| compound | system | functional | remark | Δ(V_vac,top − V_vac,bottom) [mV] | switchable vertical polarization in 2D (half the absolute difference in areal dipole density between the two states) [pC/m] |
|---|---|---|---|---|---|
| bilayer of BiTeI (I-Bi-Te from the bottom) on BiTeI (Te-Bi-I from the bottom) sliding from AbC AcB to AbC BaC stacking | stacking notation starts at the bottom, capitals mark anions | HSE06-D3(BJ) on r2SCAN+rVV10 geometries | not checked against measurements | -7.6 | 0.034 |
| bilayer of GaSe-type Ga2SSe (S-Ga-Ga-Se from the bottom) on GaSe sliding from AbbA BccB to AbbA CaaC stacking | stacking notation starts at the bottom, capitals mark anions, common in-plane lattice imposed on the layers | HSE06-D3(BJ) on r2SCAN+rVV10 geometries | not checked against measurements | 12.5 | 0.055 |